DFT results

r²SCAN+rVV10 gives the 151Eu Mössbauer spectrum of C12H10Eu2O16 (space group P-1) an isomer shift against EuF3 (Eu) of 1.1 mm/s.
r²SCAN gives the 151Eu Mössbauer spectrum of EuPdPt (space group Imma) an isomer shift against EuF3 (Eu) of -6.4 mm/s, a quadrupole coupling (Eu) of 1.31 mm/s, a field gradient Vzz (Eu) of 1.04 ×10²¹ V/m² and a field gradient's asymmetry (Eu) of 0.77.
r²SCAN predicts that the 151Eu Mössbauer spectrum of EuPdIn4 (space group Cmcm) has an isomer shift against EuF3 (Eu) of -10.3 mm/s, a quadrupole coupling (Eu) of 10.47 mm/s, a field gradient Vzz (Eu) of 8.33 ×10²¹ V/m² and a field gradient's asymmetry (Eu) of 0.13.
r²SCAN predicts that the 151Eu Mössbauer spectrum of BaEu$_{2}$Si$_{3}$O$_{10}$ (space group P2$_{1}$/m) has an isomer shift against EuF3 (Eu) of 2.1 mm/s.
r²SCAN gives the 151Eu Mössbauer spectrum of LaEuGa$_{3}$O$_{7}$ (space group Cmm2) an isomer shift against EuF3 (Eu) of -12.8 mm/s, a quadrupole coupling (Eu) of -22.34 mm/s, a field gradient Vzz (Eu) of -17.8 ×10²¹ V/m² and a field gradient's asymmetry (Eu) of 0.24.
r²SCAN gives the 151Eu Mössbauer spectrum of Eu$_{2}$Au$_{6}$Al$_{3}$ (space group R-3c) an isomer shift against EuF3 (Eu) of -9.3 mm/s, a quadrupole coupling (Eu) of 6.24 mm/s, a field gradient Vzz (Eu) of 4.96 ×10²¹ V/m² and a field gradient's asymmetry (Eu) of 0.00.
r²SCAN+rVV10 predicts that the 151Eu Mössbauer spectrum of Eu2TeI2 (space group R-3m) has an isomer shift against EuF3 (Eu) of -12.7 mm/s, a quadrupole coupling (Eu) of 0.64 mm/s, a field gradient Vzz (Eu) of 0.51 ×10²¹ V/m² and a field gradient's asymmetry (Eu) of 0.00.
r²SCAN predicts that the 151Eu Mössbauer spectrum of EuPtAl2Ge (space group I4mm) has an isomer shift against EuF3 (Eu) of -8.7 mm/s, a quadrupole coupling (Eu) of 9.15 mm/s, a field gradient Vzz (Eu) of 7.28 ×10²¹ V/m² and a field gradient's asymmetry (Eu) of 0.01.
r²SCAN gives the 151Eu Mössbauer spectrum of Cs$_{4}$EuMg$_{3}$F$_{12}$ (space group R-3m) an isomer shift against EuF3 (Eu) of -14.7 mm/s, a quadrupole coupling (Eu) of 3.58 mm/s, a field gradient Vzz (Eu) of 2.85 ×10²¹ V/m² and a field gradient's asymmetry (Eu) of 0.00.
r²SCAN gives the 151Eu Mössbauer spectrum of melilite-type Eu$_{2}$P$_{3}$N$_{7}$ an isomer shift against EuF3 (Eu) of -0.2 mm/s.
r²SCAN predicts that the 151Eu Mössbauer spectrum of EuSc(BO3)2 (space group R-3) has an isomer shift against EuF3 (Eu) of 1.2 mm/s.
r²SCAN+rVV10 gives the 151Eu Mössbauer spectrum of KEuVSe$_{4}$ (space group P2$_{1}$/m) an isomer shift against EuF3 (Eu) of -10.3 mm/s, a quadrupole coupling (Eu) of 9.20 mm/s, a field gradient Vzz (Eu) of 7.32 ×10²¹ V/m² and a field gradient's asymmetry (Eu) of 0.70.